* B2BeSe4 (space group I-4), bands: hse06, direction: slowest, kelvin: 300, field: 100, length: 50: ensemble Monte Carlo (on r²SCAN's valleys corrected by HSE06) electron drift mobility along the applied field from Monte Carlo simulation (slowest direction) 590 cm² V⁻¹ s⁻¹